Simulation summary

We ran HSE on corundum-type Mg4Ta2O9 (P-3c1) (temperature: 300) and found that its c-axis lattice thermal conductivity at 300 K from the Boltzmann transport equation with HSE06 is 8.01 W/(m·K).
We ran HSE on Pb4Al6O12Te (I-43m) (temperature: 300) and found that its c-axis lattice thermal conductivity at 300 K from the Boltzmann transport equation with HSE06 is 1.38 W/(m·K).
When AlRhO3 (R3c) (temperature: 300) is calculated with HSE, the c-axis lattice thermal conductivity at 300 K from the Boltzmann transport equation with HSE06 is 40.53 W/(m·K).
We ran HSE on HgIn2SnP4 (I-42m) (temperature: 300, grain: 50) and found that its c-axis lattice thermal conductivity at 300 K from the Boltzmann transport equation with HSE06 is 8.51 W/(m·K) and its proportion of κ_lat remaining with grain-boundary scattering in 50 nm grains at 300 K (HSE06 hybrid functional) is 36 %.